First-principles data

Formula & Space group & Case & Theory & Remark & Result \\
\hline
zincblende Al₀.₆₇Sc₀.₃₃N with 12.5% Y cation substitution & - & relaxed lattice parameters and positions (zero stress), one Al₂₆Sc₁₆Y₆N₄₈ SQS, no configurational averaging & HSE06 on r2SCAN+rVV10 geometries & not checked against measurements & energy relative to the wurtzite phase 152.1 meV per formula unit \\
isolated neutral P–K diatomic system & - & lowest-lying state found, rV(r)/(Z_1Z_2) in atomic units & scalar-relativistic r2SCAN & not checked against measurements & screening function (0.45 Å apart) 0.101; screening function (0.5 Å apart) 0.0842; screening function (0.6 Å apart) 0.0612; screening function (0.7 Å apart) 0.0470; screening function (0.8 Å apart) 0.0367; screening function (0.9 Å apart) 0.0280 \\
a-Al₂O₃/a-InGaZnO₄ stack & - & Al atom (bonded to 4 O at 1.75 to 1.80 Å; 3.2 Å from the defect's centre; 0.4 Å into the amorphous Al2O3 from the interface) at interstitial H (charge +1; 2.2 Å into the amorphous InGaZnO4 from the interface) in a stack & r2SCAN ΔSCF on HSE06 geometries & atoms' shifts narrowly missed their lab check; one small model of the interface; includes a wider rearrangement of the stack; the frozen core made Al's shifts 12% off in test molecules & core-level Al 2p binding-energy shift (relative to the same atom without the defect) 0.54 eV \\
gas-phase dissociative electron attachment e⁻ + C6F5 → C6F4⁻ (SMILES Fc1c#cc(F)c(F)c1F) + F & - & parent molecule: pentafluorophenyl radical & PBE0-D3(BJ)//ωB97X-D3(BJ) & not checked against measurements & thermochemical threshold energy at 0 K 1.85 eV \\
H₂O₂ adsorbed on the clean AlN(10-10) surface & - & molecularly adsorbed at 1.08 per nm² & r2SCAN+rVV10 & not checked against measurements; at best metastable, as a reacted form is lower in r2SCAN+rVV10 & adsorption energy (negative if bound) -1.88 eV \\
bare anatase TiO2(001) & - & surface Ti atom (bonded to 5 O; 0.6 Å below the surface's top heavy atom; one of 9 alike) & r2SCAN+rVV10 & the real surface's full reconstruction is left out & shortest bond length Ti-O 1.74 Å; longest bond length Ti-O 2.20 Å \\
HfSiO4 & I41/amd & C on Si's site & r2SCAN with HSE06 band edges & a further charge may be stable & highest stable charge 0.00 e; lowest stable charge -2 e \\
monoclinic HfO2 & P21/c & Al on Hf's site next to N on O's site, charge -1, spin 1/2, on the O site with 3 Hf at a mean 2.08 Å, about C1 symmetry & HSE06 & this charge is never the stable one & net spin on all the Al atoms 0.00 electrons; net spin on all the Hf atoms 0.00 electrons; net spin on all the N atoms 0.88 electrons; net spin on all the O atoms 0.13 electrons \\
isolated neutral Mn–Bi diatomic system & - & in the lowest electronic state located & scalar-relativistic r2SCAN & - & highest occupied orbital energy (2.4 Å apart) -4.07 eV \\
non-crystalline SiO₂ with 4.1 surface OH groups per square nanometer & - & reaction [C5H9O2]* + HfCl4 → Cl* + [C5H9O2]HfCl3 at a full inhibitor layer of pivalic acid (bound by tBuCOOH + OH* → C5H9O2* + H2O; 2.8 per nm²), 1.45 nm² surface unit cell, gas-phase pressure of 10 Pa & transition-state theory on rev-vdW-DF2//r2SCAN+rVV10 & not checked against measurements; a higher saddle may lie on the way; one patch of a glass that a learned potential made; the slab has a lower form; with estimated vibrations & log10 of the rate constant of the reaction from the adsorbed state in s⁻¹ (250 °C) 2.8 \\
iPrOH adsorbed on W(110), with half a layer of O in threefold hollows (2×1) & - & molecularly adsorbed at 0.88 per nm² & rev-vdW-DF2 & - & shortest bond from adsorbate O to surface W 2.22 Å \\
reaction Ti(cyclo[CCHCHCHCH])Cl3* → TiCl3* + cyclo[CCHCHCHCH]* on Si-terminated C54-TiSi2(111) & - & - & harmonic transition-state theory on r2SCAN+rVV10//rev-vdW-DF2 & the same calculation in rev-vdW-DF2 missed its lab check on barriers & log10 of the forward rate constant in s⁻¹ (200 °C) -0.3; log10 of the forward rate constant in s⁻¹ (300 °C) 2.0; log10 of the forward rate constant in s⁻¹ (400 °C) 3.7 \\
amorphous Ga-Zn-O with Ga:Zn = 1:2 & - & O atom (bonded to 1 Ga and 3 Zn; 3.81 Å from the defect) at an O vacancy (charge +2; the missing O was bonded to 4 Zn; nearest metals Zn at 2.2 Å, Zn at 2.6 Å, Zn at 3.0 Å, Ga at 3.1 Å and Zn at 3.2 Å) & r2SCAN & not checked against measurements; a learned potential made the glass; without the cell's charged background, about 0.2 eV higher per unit of positive charge; with the core hole its sign may differ & initial-state O 1s binding-energy shift (relative to its element's mean in the defect-free film) 0.96 eV; initial-state O 1s binding-energy shift (relative to the same atom without the defect) -0.08 eV \\
a-In₂O₃ & - & O atom (of a hydroxyl; neighbours In at 2.18 Å (which has 6 O), In at 2.18 Å (5 O), In at 2.57 Å (6 O); H at 0.970 Å; 0.97 Å from the defect) at interstitial H (charge +1; as a hydroxyl; nearest metals In at 2.6 Å, In at 2.6 Å, In at 2.8 Å, In at 2.8 Å and In at 3.5 Å), broadened by 1 eV, energy scale aligned to the experimental peak of ZnO & LAK with a full core hole on r2SCAN geometries & not checked against measurements; a learned potential made the glass & peak cross-section of the O K-edge absorption (1st of 2 peaks) 1.67 Mb; peak cross-section of the O K-edge absorption (2nd of 2 peaks) 0.67 Mb \\
isolated neutral Cd–I diatomic system & - & in the lowest electronic state located & scalar-relativistic r2SCAN & - & energy of the next electron configuration found above the lowest (0.6 Å apart) 0.98 eV; energy of the next electron configuration found above the lowest (0.7 Å apart) 0.15 eV; energy of the next electron configuration found above the lowest (0.8 Å apart) 0.02 eV; energy of the next electron configuration found above the lowest (0.9 Å apart) 0.86 eV \\
polar orthorhombic Hf₀.₅Zr₀.₅O₂ (space group 29) with cation-site Ca at 3.12% and compensating O vacancies on 1.56% of the O sublattice & - & 0% biaxial strain relative to the polar phase's (001) plane, lowest-energy orientation for this phase, one Zr₁₆Hf₁₅CaO₆₃ SQS cell & r2SCAN+rVV10 & not checked against measurements & energy relative to the polar Pca21 film 0.0 meV per formula unit \\